Simulation summary

1. CsCaCo2Cl8 (No. 2): HSE calculated Eg^dir 0.27 eV
2. Fr4K2BiSb (No. 187): r²SCAN non-SOC r2SCAN band gap 0.19 eV
3. Pt4InB (C2/c): r²SCAN minimum platinum–boron bond distance d_min 2.13 Å, minimum platinum–indium bond distance d_min 2.76 Å
4. Sr3Ag8In3 (No. 12): r²SCAN Sr 4d projected DOS at the Fermi level (states/eV per Sr atom) 0.51, Ag 4d projected DOS at the Fermi level (states/eV per Ag atom) 0.047, In 5s projected DOS at the Fermi level (states/eV per In atom) 0.061, In 5p projected DOS at the Fermi level (states/eV per In atom) 0.76
5. Co2Sn13 (No. 2): r²SCAN (remark: metallic, and in good metals electrons carry most of the heat) bulk/shear modulus ratio 2.31, longitudinal sound velocity 3.47 km/s, transverse elastic wave velocity vt 1.82 km/s, mean acoustic wave velocity 2.04 km/s, θ_Debye 205 K, κph,min 0.45 W/m·K
6. CsLiSnCl6 (P312): r2SCAN + SOC valence-band spin splitting 5 meV, CB spin splitting 0.00 meV
7. ScHfRu2 (No. 225): r²SCAN Sc 3d PDOS per atom integrated over occupied states 1.8, barycentre of the filled part of the Sc 3d band referenced to the Fermi energy -1.97 eV, Hf 5d PDOS per atom integrated over occupied states 2.9, barycentre of the filled part of the Hf 5d band referenced to the Fermi energy -2.29 eV, Ru 4d PDOS per atom integrated over occupied states 7.5, barycentre of the filled part of the Ru 4d band referenced to the Fermi energy -1.98 eV
8. CuCoSnS4 (No. 74): r²SCAN electron density-of-states effective mass 1.8 m_0, Nc at 300 K 5.8e+19 per cm³, CB1–CB2 separation 0.00 eV, effective mass of a hole (m*h) 1.6 m_0, mh* (DOS) 3.2 m_0, effective valence band density of states (300 K) 1.4e+20 per cm³
9. Sr2LaPd2 (No. 127): r²SCAN unscreened Drude ħω_p 2.54 eV, minimum Drude plasma frequency over polarization directions 2.26 eV, lowest plasmon energy 7.42 eV, −Re(ε)/Im(ε) at a wavelength of 633 nm 0.12, opaque-surface solar absorptance α_sol 46 %, visible light transmittance of a 10 nm film 34 %
10. TlGeBr3 (Pnma): r2SCAN+rVV10 mean Tl Bader volume 30.0 Å^3, mean Ge Bader volume 18.1 Å^3, mean Br Bader volume 33.4 Å^3
11. Zr2AlSb3 (P-4m2): r²SCAN bulk modulus B 97 GPa
12. HfZrNiIr (No. 216): r²SCAN real part of the dielectric constant at a wavelength of 633 nm -1.9, imaginary part of the dielectric function at 633 nm 8.3